First-principles data

When an As atom (bonded to 1 As at 2.45 Å, 1 Ga at 2.56 Å and 1 In at 2.65 Å; 1.4 Å from the defect's centre; 1.3 Å into the In0.5Ga0.5As from the interface) at an As dangling bond (backed by one As, one Ga and one In) with added F (charge -1; spin moment 1 μB; 0.2 Å into the In0.5Ga0.5As from the interface) in a stack of Al2O3 on As-terminated In0.5Ga0.5As(001) is calculated with HSE06 (remark: one small model of the interface; the alloy is an ordered stand-in; the passivant doesn't stay bonded at the defect; the defect has rebonded away from its first site), the arsenic partial atomic charge (IAO scheme, ground state) is 0.12 e.